Computed values

| Compound | Space group | Case | Functional | Remark | Result |
|---|---|---|---|---|---|
| Si(100)-(2×1) with the dangling bond of every dimer atom saturated by one H | - | C atom (in C3H6O2; bonded to 2 H and 2 C) of reacted EtCOOH (inserted into a surface Si-Si bond), areal coverage of 0.85 per square nanometer | HSE06 ΔSCF on r2SCAN+rVV10 geometries | other products may be lower | carbon 1s ionisation energy referred to the adsorbate-free surface's vacuum level after calibration against a single measured line 289.72 eV |
| Au 6-atom cluster supported on TiN(111) with a complete O layer occupying the next layer of N sites | - | non-reacted adsorption configuration | GGA-PBEsol | the same calculation in r2SCAN+rVV10 missed its lab check; a larger cell may hold a lower, longer shape; an idealized termination | energy of the heaped or upright form less the flat-lying form -0.59 eV |
| B at the Σ5 (210)[001] symmetric tilt grain boundary in fcc Rh | - | one solute atom per 0.81 nm² | r2SCAN meta-GGA | this method missed its lab check | energy change on moving the solute from an interstitial site in bulk Rh to the most stable segregation site -1.20 eV |
| pristine (0001) facet of hexagonal-phase La2O3 | - | Cl atom (bonded to 3 La of the surface) of the adsorbed product of the step HfCl4 → HfCl3* + Cl*, areal coverage of 0.83 per square nanometer | r2SCAN on r2SCAN+rVV10 geometries | the product may have lower forms | Bader charge on Cl in the ground state -0.75 e |
| NiAs-type PtBi | - | DFT-r2SCAN optimised crystal structure | PBEsol + Boltzmann transport with a constant mean free path | not checked against measurements | transverse Lorentz-force magnetoresistance Δρ/ρ (mean over three axes, B × MFP = 100 T nm) 1.2 %; transverse Lorentz-force magnetoresistance Δρ/ρ (mean over three axes, B × MFP = 1000 T nm) 27 %; three-axis-averaged longitudinal orbital magnetoresistance at Bλ = 100 T·nm 0.55 %; three-axis-averaged longitudinal orbital magnetoresistance at Bλ = 1000 T·nm 12 % |
| Pd | Fm-3m | S interstitial, ground-state configuration, S adjacent to 6 Pd | r2SCAN meta-GGA | run without spin, though r2SCAN would give the crystal moments | minimum S-Pd distance 2.17 Å; d(S–nearest ideal Pd site) 1.96 Å |
| CaNi2Si2 | I4/mmm | (111) single crystal, transport along [1-10], fully diffuse surface scattering (p = 0) | r2SCAN + a Boltzmann size-effect model | not checked against measurements; its bulk resistivity comes from a calculation that missed its lab check | electrical resistivity as a 5 nm thin film at 295 K 21.2 μΩ cm; electrical resistivity as a 10 nm thin film at 295 K 17.3 μΩ cm; electrical resistivity as a 20 nm thin film at 295 K 15.4 μΩ cm |
| La-doped layered hexagonal Al0.75Sc0.25N (8.33% of cation sites, layers held flat) | - | epitaxially strained to the (0001) plane of the wurtzite phase at -1% biaxial strain, single Al32Sc12La4N48 SQS | DFT-LDA | not checked against measurements | total energy relative to the wurtzite-structure film 360.0 meV per formula unit |
| clean Au(111) | - | ordered monolayer of the carboxylic acid C9H18O2 (R-COOH → RCOO* + ½ H2, R = octyl) | BEEF-vdW on rev-vdW-DF2 geometries | this kind of calculation missed its lab check; without the herringbone reconstruction | grafting density σ with minimum energy per molecule (σ = 3.92, 4.58 or 5.49) 4.58 molecules/nm² |
| 1H-WS2 monolayer, free-standing, with two side-by-side S vacancies in the upper S plane and one Mn atom | - | at its adsorption site for approach from above | r2SCAN+rVV10 | this method missed its lab check | height above the mid-plane of the sheet 1.90 Å |
| Ir(111) surface with a 1/4 ML (2×2) oxygen overlayer in fcc hollow sites | - | I atom (in HfI3; bonded to Hf) of reacted HfI4 (split into HfI3 (on Ir and O) and I (on Ir)), areal coverage of 0.98 per square nanometer | r2SCAN ΔSCF on r2SCAN+rVV10 geometries | not checked against measurements; other products may be lower; a charge-transfer final state, so the main line may lie higher | ΔBE(I 3d5/2) vs. I bonded to Hf in HfI4(g) (adsorbate-free surface work function Φ added) -1.86 eV; final-state contribution to the I 3d5/2 core-level shift relative to I bonded to Hf in gas-phase HfI4, with the work function of the adsorbate-free surface added -1.54 eV |
| the gas-phase ligand exchange InCl3 + AlI3 → InCl2I + AlClI2 | - | - | ωB97X-D3(BJ) | - | length of the newly formed In–I bond in the first product 2.58 Å; Mayer bond order between the newly bonded In and I atoms in the first product 1.14; q_In (Hirshfeld, product 1) 0.58 e |
| solid Sn(Me)3(OH) | - | chain structure, space group P21, an ordered model of a disordered crystal | rev-vdW-DF2 | - | density ρ 2.093 g cm⁻³; unit cell dimension along the unique axis 6.654 Å; lowest zone-centre optical phonon wavenumber 32 1/cm |
| wurtzite GaN | P63mc | vacancy of Ga next to a vacancy of N, charge +2, spin 1, about Cs symmetry, nucleus: N with 3 Ga at 1.92 to 1.93 Å, with the most spin, mean of 2 alike | HSE06 hybrid DFT | - | isotropic part of the nitrogen-14 hyperfine tensor 18.2 MHz; axial part b of the ¹⁴N hyperfine interaction (A∥ = a_iso + 2b) 18.8 MHz; e²Qq/h (¹⁴N) 4.16 MHz; quadrupolar asymmetry parameter η_Q 0.06; Voronoi atomic spin population ρ 0.831 electrons; site-projected net spin of s character (PAW sphere) 0.023 electrons |
| clean Pt(111) | - | one impact of a neutral 4 eV Xe atom, incidence angle 45° from the surface normal, impact parameters 1.17 and 1.94 Å to two top-layer Pt atoms, slab at 0 K, depth measured from the topmost host atom, positive inward | r2SCAN molecular dynamics | one trajectory, not a mean | potential energy gained by the system at time 149.3 fs 1.82 eV; potential energy gained by the system at time 179.3 fs 1.25 eV; potential energy gained by the system at time 215.3 fs 1.14 eV; potential energy gained by the system at time 251.3 fs 1.05 eV; potential energy gained by the system at time 323.3 fs 0.73 eV; potential energy gained by the system at time 359.3 fs 0.57 eV |
| gas-phase reaction NbCp(CO)4 → NbCp(CO)3 + CO | - | - | rev-vdW-DF2//PBE0-D3(BJ) | not checked against measurements; a ground state's spin is unsure | ΔH_298K of reaction 219.3 kJ mol⁻¹ |
| gas-phase dissociative ionization e⁻ + AlH(vinyl) → Al(vinyl)⁺ + H + 2 e⁻ | - | - | ωB97M-V//ωB97X-D3(BJ) | not checked against measurements | reaction threshold energy from thermochemistry at 0 K 9.63 eV |
| PCl3 on clean Mo(110) | - | coverage 0.89 per nm², reacted: split into P (on Mo) and 3 × Cl (on Mo), 3 P-Cl bonds opened | r2SCAN+rVV10 | this method missed its lab check | energy change on reactive adsorption of the gas-phase molecule (negative if exothermic) -8.94 eV |
| isolated Ca⁰–Co⁰ atom pair | - | spin-polarized (unrestricted), lowest state found | scalar-relativistic r2SCAN | - | 2M_S at R = 0.2 Å 3; 2M_S at R = 0.25 Å 1; 2M_S at R = 0.3 Å 1; 2M_S at R = 0.35 Å 1; 2M_S at R = 0.4 Å 3; 2M_S at R = 0.45 Å 3 |
| bare Cu(111) | - | Cl atom (bonded to 3 Cu of the surface) of the adsorbed product of the step MoOCl4 → MoOCl3* + Cl*, coverage 1.14 per nm² | r2SCAN ΔSCF on r2SCAN+rVV10 geometries | not checked against measurements; may be in another magnetic state; the product may have lower forms | ΔBE(Cl 2p3/2) vs. Cl bonded to Mo in MoOCl4(g) (adsorbate-free surface work function Φ added) -2.84 eV; initial-state part of BE(Cl 2p3/2) + Φ(adsorbate-free surface) − BE(2p3/2 of Mo-bonded Cl in MoOCl4 gas) -0.31 eV; final-state contribution to the Cl 2p3/2 core-level shift relative to Cl bonded to Mo in gas-phase MoOCl4, with the work function of the adsorbate-free surface added -2.53 eV |
| BH3 adsorbed at the bare (-111) face of monoclinic ZrO2 | - | undissociated, 0.75 molecules/nm² | r2SCAN+rVV10 | - | total Bader charge summed over the adsorbate atoms, net of nuclear charge 0.09 e; adsorption-induced change in vacuum level, ΔE_vac 0.23 eV |
| one added water molecule (whole or as two hydroxyls) in amorphous Ga-Zn oxide (Ga:Zn = 1:1) | - | at a site beside a void where it rests at charge 0 as two hydroxyls, with O bonded to Ga at 1.85 Å, Zn at 1.99 Å, Zn at 2.49 Å, and O bonded to Ga at 1.98 Å, Zn at 2.01 Å, Zn at 2.09 Å | HSE06 hybrid DFT | a learned potential made the glass; not checked against measurements, and a related check on crystals missed; one site in one model; includes a lasting rearrangement of the glass | dissociation energy ΔE_diss (intact molecule → two hydroxyls) -0.26 eV |
| Al2O3/Al0.25Ga0.75N(0001) interface | - | added F atom (bonded to 2 Al at 1.69 to 2.01 Å with an angle of 142°; 1.4 Å into the amorphous Al2O3 from the interface at the N face (000-1) of Al0.25Ga0.75N) at an O vacancy with added 2 F (charge 0; 1.2 Å into the amorphous Al2O3 from the interface at the N face (000-1) of Al0.25Ga0.75N) in a stack | PBEsol ΔSCF on HSE06 geometries | atoms' shifts narrowly missed their lab check; one small model of the interface; the glass has partly ordered | energy separation between the F 1s core level and the Al0.25Ga0.75N VBM, after calibration to one experimental XPS peak 685.19 eV |
| self-trapped holes (a peroxide at charge +2) in amorphous InGaZnO4 | - | on atoms within a few Å of an O site at the top of the valence band, originally bonded to Zn at 1.87 Å, Zn at 1.90 Å, In at 2.06 Å, Fermi level at the conduction band minimum, against the perfect film | HISS | a learned potential made the glass; not checked against measurements, and a related check on crystals missed; a single hole may be bound too weakly; one site in one model; a lower form of another sort isn't counted | formation energy of the defect in the +1 charge state 2.64 eV |